Calculated properties

r2SCAN run on Hf₃TaNi₂ (No. 42) finished: ε_1 at 633 nm = -7.9, ε_2 at 633 nm = 24
r2SCAN run on MoCr3 (Fm-3m) finished: rigidity modulus = 120 GPa, E = 284 GPa, Poisson coefficient = 0.18, crystal density = 7.75 g/cc, incompressibility K = 150 GPa, A_U = 0.25
r2SCAN run on Ti₈Co₃Ag (No. 123) finished: net magnetic moment μ = 0.14 μB/atom
r2SCAN run on Ti₅Ir₄Pt (No. 123) finished: mean Bader charge on titanium atoms = 1.51 e, mean Bader charge on iridium atoms = -1.54 e, mean Bader charge on platinum atoms = -1.37 e
r2SCAN run on ZnZr₈N₄ (No. 87) (remark: metallic, and in good metals electrons carry most of the heat) finished: Pugh ratio (K/G) = 2.07, compressional wave velocity = 5.97 km/s, transverse speed of sound = 3.24 km/s, v_m = 3.61 km/s, Debye temperature = 425 K, minimal lattice thermal conductivity (k_min) = 1.1 W/(m·K)
r2SCAN run on Ti₄FeRu₃ (No. 47) finished: C44 = 159 GPa, C55 = 89.8 GPa, C66 = 89.4 GPa
r2SCAN run on Ti₂Rh₅Si (No. 55) finished: E_f = -0.94 eV/atom
r2SCAN run on La₃PtAg (No. 12) finished: N(E_F) = 0.79 per eV per atom